First-principles data

## Al2Sc in Fd-3m, free-standing 1.96 nm thick (111) film, 17 atomic layers, both faces Al-terminated and cut 1.64 Å above the next Sc layer
PBEsol on rescaled r2SCAN geometries results
remark: not checked against measurements
formation energy per atom relative to the bulk compound at 0 K (chemical potential of excess atoms taken from aluminum metal): 0.122 eV per atom
0 K surface excess energy per nominal area with a metallic Al reservoir for off-stoichiometric atoms: 1.07 J/m^2

## AuAl2 in Fm-3m, free-standing 0.59 nm diameter [100] nanowire, 9 atoms per repeat, as Al6Au3
RPBE on rescaled r2SCAN geometries results
remark: not checked against measurements; partly reconstructed from the ideal cut; run without spin, though it may be magnetic
per-atom excess energy E_exc vs. bulk (0 K): 0.833 eV per atom
energy relative to bulk, normalised to the nominal surface area (T = 0 K): 1.05 J/m^2

## Nb in Im3̄m, cubic, unsupported nanowire of diameter 1.54 nm with its axis along [110], made, 48 atoms/cell
RPBE on rescaled r2SCAN geometries results
remark: not checked against measurements
per-atom excess energy E_exc vs. bulk (0 K): 0.646 eV per atom
energy relative to bulk, normalised to the nominal surface area (T = 0 K): 2.15 J/m^2

## ScAl in Pm3̄m, cubic, unsupported nanowire of diameter 1.26 nm with its axis along [111], made, 38 atoms/cell, cell formula Al₁₉Sc₁₉
PBEsol on rescaled r2SCAN geometries results
remark: not checked against measurements; partly reconstructed from the ideal cut
per-atom excess energy E_exc vs. bulk (0 K): 0.562 eV per atom
energy relative to bulk, normalised to the nominal surface area (T = 0 K): 1.50 J/m^2

## Cu₃Al in Pmmn, orthorhombic, isolated 0.89 nm thick (001) slab, a shorter than b, 8 atomic layers, Al/Cu-terminated on both faces, cut 0.77 Å above the next Cu layer
PBEsol on rescaled r2SCAN geometries results
remark: not checked against measurements
per-atom excess energy E_exc vs. bulk (0 K): 0.256 eV per atom
energy relative to bulk, normalised to the nominal surface area (T = 0 K): 1.53 J/m^2

## Pt₂Al₃ in P3̄m1, trigonal, isolated 0.21 nm thick (011̄2) slab, thickness of 3 atomic planes
PBEsol on rescaled r2SCAN geometries results
remark: not checked against measurements
per-atom excess energy E_exc vs. bulk (0 K): 1.472 eV per atom
energy relative to bulk, normalised to the nominal surface area (T = 0 K): 1.57 J/m^2

## TaSi₂ in P6₂22, hexagonal, unsupported nanowire of diameter 1 nm with its axis along [0001], made, 36 atoms/cell, cell formula Ta₁₂Si₂₄
r²SCAN results
remark: not checked against measurements; partly reconstructed from the ideal cut
per-atom excess energy E_exc vs. bulk (0 K): 0.786 eV per atom
energy relative to bulk, normalised to the nominal surface area (T = 0 K): 2.19 J/m^2

## PtAl₂ in Fm3̄m, cubic, isolated 1.08 nm thick (100) slab, 7 atomic planes thick, aluminum outermost on each side
PBEsol on rescaled r2SCAN geometries results
remark: not checked against measurements
formation energy per atom relative to the bulk compound at 0 K (chemical potential of excess atoms taken from aluminum metal): 0.287 eV per atom
0 K surface excess energy per nominal area with a metallic Al reservoir for off-stoichiometric atoms: 1.45 J/m^2

## HfN in Fm3̄m, cubic, unsupported nanowire of diameter 0.43 nm with its axis along [110], made, 4 atoms/cell, cell formula Hf₂N₂
PBEsol on rescaled r2SCAN geometries results
remark: not checked against measurements
per-atom excess energy E_exc vs. bulk (0 K): 1.838 eV per atom
energy relative to bulk, normalised to the nominal surface area (T = 0 K): 2.78 J/m^2

## NbAs in I4₁md, tetragonal, isolated 2.95 nm thick (001) slab, Nb-terminated upper face, dissimilar lower face, 20 atomic layers
PBEsol on rescaled r2SCAN geometries results
remark: not checked against measurements
per-atom excess energy E_exc vs. bulk (0 K): 0.162 eV per atom
energy relative to bulk, normalised to the nominal surface area (T = 0 K): 2.19 J/m^2

## Ru₂Al₃ in I4/mmm, tetragonal, unsupported nanowire of diameter 1.21 nm with its axis along [110], made, 37 atoms/cell, cell formula Al₂₂Ru₁₅
r²SCAN results
remark: not checked against measurements; magnetic here, unlike the bulk, perhaps spuriously
formation energy per atom relative to the bulk compound at 0 K (chemical potential of excess atoms taken from ruthenium metal): 0.666 eV per atom
0 K surface excess energy per nominal area with a metallic Ru reservoir for off-stoichiometric atoms: 2.39 J/m^2